Computed values

| Crystal | Symmetry | System | Functional | Remark | Result |
|---|---|---|---|---|---|
| trigonal SrCa2O3 (strontium calcium oxide) | P-3m1 | point defect Li_Sr | r2SCAN with HSE06 band edges | further charges may be stable | transition level above valence band (0/-1) 0.93 eV; transition level below conduction band (0/-1) 4.07 eV |
| rhombohedral CaBi2HfO6 (calcium bismuth hafnium oxide) | R3 | point defect V_O, on the 9b lattice site at 0.03, 0.75, 0.61 | HSE06 | further charges may be stable | transition level above valence band (+2/0) 2.62 eV; transition level below conduction band (+2/0) 1.66 eV |
| orthorhombic MgPt3O6 (magnesium platinum oxide) | Cmmm | point defect V_Mg | HSE06 | further charges may be stable | transition level above valence band (0/-1) 0.06 eV; transition level below conduction band (0/-1) 1.28 eV; transition level above valence band (-1/-2) 0.23 eV; transition level below conduction band (-1/-2) 1.10 eV |
| chalcopyrite CuGaS2 | I-42d | Tm on Cu's site | r2SCAN with HSE06 band edges | further charges may be stable; 4f levels left out | transition level above valence band (+2/0) 1.57 eV; transition level below conduction band (+2/0) 0.58 eV |
| monoclinic Ba2Hf3O8 (barium hafnium oxide) | C2/m | point defect O_i | HSE06 | further charges may be stable | transition level above valence band (0/-1) 2.65 eV; transition level below conduction band (0/-1) 3.06 eV; transition level above valence band (-1/-2) 3.08 eV; transition level below conduction band (-1/-2) 2.62 eV |
| orthorhombic NaP (sodium phosphide) | P2_12_12_1 | point defect C_P, Wyckoff position 4a (0.11, 0.56, 0.53) | HSE06 | - | transition level above valence band (+1/0) 0.47 eV; transition level below conduction band (+1/0) 1.08 eV; transition level above valence band (0/-1) 0.89 eV; transition level below conduction band (0/-1) 0.66 eV |
| monoclinic ZrO2 | P2_1/c | Si_Zr-Nb_Zr complex | r2SCAN | some electrons of Nb_Zr–Si_Zr(-2) may be the host's own | transition level above valence band (-1/-2) 4.03 eV; transition level above valence band (-2/-3) 4.35 eV |
| zinc-blende InP | F-43m | Cd on In's site next to a vacancy of P | r2SCAN | - | transition level above valence band (+2/0) 0.19 eV |
| hexagonal AgAlO2 (silver aluminum oxide) | P6_3/mmc | point defect V_O | DD-RSH-CAM | further charges may be stable | transition level above valence band (+2/+1) 1.63 eV; transition level below conduction band (+2/+1) 1.90 eV; transition level above valence band (+1/0) 2.25 eV; transition level below conduction band (+1/0) 1.28 eV |
| Li8N2Te | I41md | Te on N's site | HSE06 | further charges may be stable | transition level above valence band (+1/0) 3.36 eV; transition level below conduction band (+1/0) 0.03 eV |
| BiSb7Te12 | C2/m | Pb on Bi's site | HSE06 | - | transition level above valence band (0/-1) 0.00 eV; transition level below conduction band (0/-1) 0.48 eV |
| OII-HfO2 | - | point defect S_O, Wyckoff 4c, x = 0.48, y = 0.25, z = 0.84 | HSE06 | further charges may be stable | transition level above valence band (+4/+2) 1.29 eV; transition level below conduction band (+4/+2) 3.69 eV; transition level above valence band (+2/0) 1.58 eV; transition level below conduction band (+2/0) 3.40 eV |
| Ruddlesden-Popper Sr2HfO4 | I4/mmm | point defect O_i | HSE06 | further charges may be stable; The perfect crystal gains by a distortion that a defect or a carrier set off in another calculation, so it is probably unstable at 0 K, and these numbers are for the undistorted form | transition level above valence band (0/-2) 2.42 eV; transition level below conduction band (0/-2) 2.85 eV |
| β-Si3N4 | P63/m | vacancy of Si next to interstitial O | r2SCAN | v_Si–O_i(+2) can rearrange into a lower defect; v_Si–O_i can rearrange into a lower defect | transition level above valence band (+3/+2) -0.43 eV |
| orthorhombic SrCa3Te4 (strontium calcium telluride) | Cmmm | point defect Li_Ca, Wyckoff position 4f (0.25, 0.25, 0.5) | HSE06 | further charges may be stable | transition level above valence band (0/-1) 0.05 eV; transition level below conduction band (0/-1) 2.26 eV |
| β-Ga2O3 | C2/m | Sn_Ga-C_O complex | r2SCAN | - | transition level above valence band (+1/-1) 2.27 eV |